scalar-relativistic CCSD(T) predicts that an isolated pair of neutral Al and Co atoms (lowest electronic state found, relative to the separate atoms) (remark: not checked against measurements) has an interatomic potential energy U(r) at r = 2 Å of -0.837 eV.
scalar-relativistic r2SCAN gives an isolated pair of neutral P and Sn atoms (lowest electronic state found, relative to the separate atoms) (remark: not checked against measurements) an interatomic potential energy U(r) at r = 0.25 Å of 8002.6 eV, an interatomic potential energy U(r) at r = 0.3 Å of 5338.2 eV, an interatomic potential energy U(r) at r = 0.35 Å of 3695.7 eV, an interatomic potential energy U(r) at r = 0.4 Å of 2596.5 eV, an interatomic potential energy U(r) at r = 0.45 Å of 1874.2 eV and an interatomic potential energy U(r) at r = 0.5 Å of 1388.3 eV.
scalar-relativistic ωB97M-V predicts that the isolated neutral F–Mn diatomic system (lowest electronic state found, relative to the separate atoms) (remark: not checked against measurements) has an interatomic potential energy U(r) at r = 0.4 Å of 933.6 eV, an interatomic potential energy U(r) at r = 0.45 Å of 653.8 eV, an interatomic potential energy U(r) at r = 0.5 Å of 461.1 eV, an interatomic potential energy U(r) at r = 0.6 Å of 240.2 eV, an interatomic potential energy U(r) at r = 0.7 Å of 134.0 eV and an interatomic potential energy U(r) at r = 0.8 Å of 79.52 eV.
scalar-relativistic r2SCAN gives the isolated neutral Be–Kr diatomic system (lowest electronic state found, relative to the separate atoms) (remark: not checked against measurements) an interatomic potential energy U(r) at r = 1.4 Å of 9.109 eV, an interatomic potential energy U(r) at r = 1.5 Å of 6.439 eV, an interatomic potential energy U(r) at r = 1.6 Å of 4.663 eV, an interatomic potential energy U(r) at r = 1.8 Å of 2.645 eV, an interatomic potential energy U(r) at r = 2 Å of 1.631 eV and an interatomic potential energy U(r) at r = 2.2 Å of 1.047 eV.
scalar-relativistic MP2 gives an isolated pair of neutral H and As atoms (lowest electronic state found, relative to the separate atoms) (remark: not checked against measurements) an interatomic potential energy U(r) at r = 0.25 Å of 430.8 eV, an interatomic potential energy U(r) at r = 0.3 Å of 280.9 eV, an interatomic potential energy U(r) at r = 0.35 Å of 192.9 eV, an interatomic potential energy U(r) at r = 0.4 Å of 138.3 eV, an interatomic potential energy U(r) at r = 0.45 Å of 102.5 eV and an interatomic potential energy U(r) at r = 0.5 Å of 77.70 eV.
scalar-relativistic Hartree-Fock gives the isolated neutral Al–Ni diatomic system (lowest electronic state found, relative to the separate atoms) (remark: not checked against measurements) an interatomic potential energy U(r) at r = 1.1 Å of 36.40 eV, an interatomic potential energy U(r) at r = 1.2 Å of 24.34 eV, an interatomic potential energy U(r) at r = 1.3 Å of 16.76 eV, an interatomic potential energy U(r) at r = 1.4 Å of 11.59 eV, an interatomic potential energy U(r) at r = 1.5 Å of 8.181 eV and an interatomic potential energy U(r) at r = 1.6 Å of 5.879 eV.
scalar-relativistic Hartree-Fock predicts that the isolated neutral Y–Rh diatomic system (lowest electronic state found, relative to the separate atoms) (remark: not checked against measurements) has an interatomic potential energy U(r) at r = 0.3 Å of 10496.5 eV, an interatomic potential energy U(r) at r = 0.35 Å of 7137.8 eV, an interatomic potential energy U(r) at r = 0.4 Å of 5071.7 eV, an interatomic potential energy U(r) at r = 0.45 Å of 3556.1 eV, an interatomic potential energy U(r) at r = 0.5 Å of 2562.4 eV and an interatomic potential energy U(r) at r = 0.6 Å of 1444.9 eV.
scalar-relativistic r2SCAN gives the isolated neutral He–Ba diatomic system (lowest electronic state found, relative to the separate atoms) (remark: not checked against measurements) an interatomic potential energy U(r) at r = 0.8 Å of 69.71 eV, an interatomic potential energy U(r) at r = 0.9 Å of 46.65 eV, an interatomic potential energy U(r) at r = 1 Å of 32.31 eV, an interatomic potential energy U(r) at r = 1.1 Å of 22.98 eV, an interatomic potential energy U(r) at r = 1.2 Å of 16.58 eV and an interatomic potential energy U(r) at r = 1.3 Å of 12.01 eV.
scalar-relativistic Hartree-Fock predicts that the isolated neutral Br–Os diatomic system (lowest electronic state found, relative to the separate atoms) (remark: not checked against measurements; lacks spin-orbit coupling, which matters here) has an interatomic potential energy U(r) at r = 1.8 Å of 4.543 eV, an interatomic potential energy U(r) at r = 2 Å of 0.473 eV and an interatomic potential energy U(r) at r = 2.2 Å of -1.550 eV.
scalar-relativistic LDA predicts that an isolated pair of neutral V and Ga atoms (lowest electronic state found, relative to the separate atoms) (remark: not checked against measurements) has an interatomic potential energy U(r) at r = 0.6 Å of 636.1 eV, an interatomic potential energy U(r) at r = 0.7 Å of 370.3 eV, an interatomic potential energy U(r) at r = 0.8 Å of 229.2 eV, an interatomic potential energy U(r) at r = 0.9 Å of 145.6 eV, an interatomic potential energy U(r) at r = 1 Å of 91.71 eV and an interatomic potential energy U(r) at r = 1.1 Å of 57.40 eV.
scalar-relativistic LDA gives the isolated neutral H–P diatomic system (lowest electronic state found, relative to the separate atoms) (remark: not checked against measurements) an interatomic potential energy U(r) at r = 0.6 Å of 34.44 eV, an interatomic potential energy U(r) at r = 0.7 Å of 19.18 eV, an interatomic potential energy U(r) at r = 0.8 Å of 9.739 eV, an interatomic potential energy U(r) at r = 0.9 Å of 3.943 eV, an interatomic potential energy U(r) at r = 1 Å of 0.430 eV and an interatomic potential energy U(r) at r = 1.1 Å of -1.644 eV.
scalar-relativistic Hartree-Fock gives the isolated neutral H–Zn diatomic system (lowest electronic state found, relative to the separate atoms) (remark: not checked against measurements) an interatomic potential energy U(r) at r = 1.2 Å of 0.862 eV, an interatomic potential energy U(r) at r = 1.3 Å of 0.002 eV and an interatomic potential energy U(r) at r = 1.4 Å of -0.488 eV.
scalar-relativistic r2SCAN predicts that the isolated neutral Cr–Tc diatomic system (lowest electronic state found, relative to the separate atoms) (remark: not checked against measurements; r2SCAN's free Tc atom has a configuration that isn't the lowest in CCSD(T)) has an interatomic potential energy U(r) at r = 1.5 Å of 2.475 eV, an interatomic potential energy U(r) at r = 1.6 Å of 0.108 eV and an interatomic potential energy U(r) at r = 1.8 Å of -1.462 eV.
scalar-relativistic MP2 predicts that an isolated pair of neutral Si and Cu atoms (lowest electronic state found, relative to the separate atoms) (remark: not checked against measurements) has an interatomic potential energy U(r) at r = 1.1 Å of 33.45 eV, an interatomic potential energy U(r) at r = 1.2 Å of 20.79 eV, an interatomic potential energy U(r) at r = 1.3 Å of 12.72 eV, an interatomic potential energy U(r) at r = 1.4 Å of 7.414 eV, an interatomic potential energy U(r) at r = 1.5 Å of 3.730 eV and an interatomic potential energy U(r) at r = 1.6 Å of 1.224 eV.
scalar-relativistic LDA gives the isolated neutral Mo–Hf diatomic system (lowest electronic state found, relative to the separate atoms) (remark: not checked against measurements; lacks spin-orbit coupling, which matters here) an interatomic potential energy U(r) at r = 1.8 Å of -2.435 eV, an interatomic potential energy U(r) at r = 2 Å of -4.668 eV and an interatomic potential energy U(r) at r = 2.2 Å of -4.801 eV.
scalar-relativistic r2SCAN gives the isolated neutral Ta–Re diatomic system (lowest electronic state found, relative to the separate atoms) (remark: not checked against measurements) an interatomic potential energy U(r) at r = 0.45 Å of 7239.3 eV, an interatomic potential energy U(r) at r = 0.5 Å of 5085.7 eV, an interatomic potential energy U(r) at r = 0.6 Å of 2570.9 eV, an interatomic potential energy U(r) at r = 0.7 Å of 1381.9 eV, an interatomic potential energy U(r) at r = 0.8 Å of 777.4 eV and an interatomic potential energy U(r) at r = 0.9 Å of 447.9 eV.
scalar-relativistic MP2 predicts that an isolated pair of neutral Zr and Rh atoms (lowest electronic state found, relative to the separate atoms) (remark: not checked against measurements; less sure, as one determinant describes the pair poorly; far from CCSD(T), as second order isn't enough) has an interatomic potential energy U(r) at r = 2 Å of -6.982 eV.
scalar-relativistic r2SCAN gives an isolated pair of neutral I and Re atoms (lowest electronic state found, relative to the separate atoms) (remark: not checked against measurements) an interatomic potential energy U(r) at r = 0.9 Å of 494.8 eV, an interatomic potential energy U(r) at r = 1 Å of 316.2 eV and an interatomic potential energy U(r) at r = 1.1 Å of 205.2 eV.
scalar-relativistic r2SCAN gives the isolated neutral Fe–Nb diatomic system (lowest electronic state found, relative to the separate atoms) (remark: not checked against measurements) an interatomic potential energy U(r) at r = 0.6 Å of 963.2 eV, an interatomic potential energy U(r) at r = 0.7 Å of 526.0 eV, an interatomic potential energy U(r) at r = 0.8 Å of 288.4 eV, an interatomic potential energy U(r) at r = 0.9 Å of 162.9 eV, an interatomic potential energy U(r) at r = 1 Å of 93.59 eV and an interatomic potential energy U(r) at r = 1.1 Å of 53.53 eV.
scalar-relativistic Hartree-Fock gives the isolated neutral Be–Mn diatomic system (lowest electronic state found, relative to the separate atoms) (remark: not checked against measurements) an interatomic potential energy U(r) at r = 1.4 Å of 7.159 eV, an interatomic potential energy U(r) at r = 1.5 Å of 5.622 eV, an interatomic potential energy U(r) at r = 1.6 Å of 4.460 eV, an interatomic potential energy U(r) at r = 1.8 Å of 2.796 eV, an interatomic potential energy U(r) at r = 2 Å of 1.479 eV and an interatomic potential energy U(r) at r = 2.2 Å of 0.830 eV.
scalar-relativistic Hartree-Fock gives the isolated neutral Rh–W diatomic system (lowest electronic state found, relative to the separate atoms) (remark: not checked against measurements) an interatomic potential energy U(r) at r = 0.4 Å of 7538.2 eV, an interatomic potential energy U(r) at r = 0.45 Å of 5225.8 eV, an interatomic potential energy U(r) at r = 0.5 Å of 3679.6 eV, an interatomic potential energy U(r) at r = 0.6 Å of 1969.7 eV, an interatomic potential energy U(r) at r = 0.7 Å of 1124.5 eV and an interatomic potential energy U(r) at r = 0.8 Å of 655.0 eV.
scalar-relativistic ωB97M-V predicts that an isolated pair of neutral Li and Tl atoms (lowest electronic state found, relative to the separate atoms) (remark: not checked against measurements; lacks spin-orbit coupling, which matters here) has an interatomic potential energy U(r) at r = 1.3 Å of 12.43 eV, an interatomic potential energy U(r) at r = 1.4 Å of 8.547 eV, an interatomic potential energy U(r) at r = 1.5 Å of 5.869 eV, an interatomic potential energy U(r) at r = 1.6 Å of 4.002 eV, an interatomic potential energy U(r) at r = 1.8 Å of 1.789 eV and an interatomic potential energy U(r) at r = 2 Å of 0.657 eV.
scalar-relativistic Hartree-Fock predicts that the isolated neutral Be–Sc diatomic system (lowest electronic state found, relative to the separate atoms) (remark: not checked against measurements) has an interatomic potential energy U(r) at r = 2.2 Å of 0.885 eV.
scalar-relativistic ωB97M-V gives the isolated neutral N–Xe diatomic system (lowest electronic state found, relative to the separate atoms) (remark: not checked against measurements) an interatomic potential energy U(r) at r = 3 Å of 0.085 eV and an interatomic potential energy U(r) at r = 3.25 Å of 0.018 eV.